Computed values

At the r2SCAN ΔSCF level, the H_i–V_P center in zinc-blende GaP (charge 0, atom: P with 4 Ga at 2.37 to 2.41 Å, 3.7 Å from the defect) (remark: such values missed their lab check, which had only other elements; one k-point can split like atoms by about 0.3 eV) shows a P 2p core-level shift relative to the perfect crystal of 0.12 eV, an initial-state P 2p binding-energy shift with respect to the pristine crystal of 0.19 eV and a final-state term of the P 2p CLS (referenced to the defect-free bulk) of -0.07 eV. According to PBEsol ΔSCF on r2SCAN geometries, the P_Si–P_Si center in sinoite (Si2N2O) (charge 0, atom: P with 3 N at 1.53 to 1.68 Å and 1 O at 1.58 Å, part of the defect) (remark: such values missed their lab check, which had only other elements) has a ΔEB(P 2p) relative to P_Si (q = +1) of -1.75 eV. At the PBEsol ΔSCF on r2SCAN geometries level, the V_Si–P_C center in 4H-SiC (space group P6_3mc, hexagonal) (4H polytype, charge -3, on the Si site with 4 C at 1.88 to 1.89 Å and the C site with 4 Si at 1.89 Å, atom: P with 3 Si at 2.18 Å, part of the defect) (remark: such values missed their lab check, which had only other elements) shows a ΔEB(P 2p) relative to P_Si (q = +1) of -4.99 eV. At the HSE06 ΔSCF on r2SCAN geometries level, P_Si in zircon (ZrSiO4) (charge -1, atom: P with 3 O at 1.56 to 1.59 Å and 1 Si at 2.32 Å, part of the defect) (remark: such values missed their lab check, which had only other elements) shows a ΔEB(P 2p) relative to P_Si (q = +1) of -2.67 eV.